Simulation summary

crystal  space group  observed  functional  result
RuCuTi2  P4/mmm  -  PBEsol  bulk elastic modulus 183 GPa
zincblende cadmium telluride  -  a = 6.477 Å (sphalerite, 298 K), density 5.85 g/cm³ (300 K)  PBEsol  unit-cell edge length a 6.501 Å; D<sub>calc</sub> 5.801 g cm⁻³; average nearest-neighbor distance 2.815 Å; smallest first-neighbour distance of cadmium 2.815 Å; distance from cadmium to the furthest atom in its first coordination sphere 2.815 Å